Simulation summary

* CaZnBiF [P4/nmm]: LDA ΔE<sub>f</sub> -1.7 eV atom⁻¹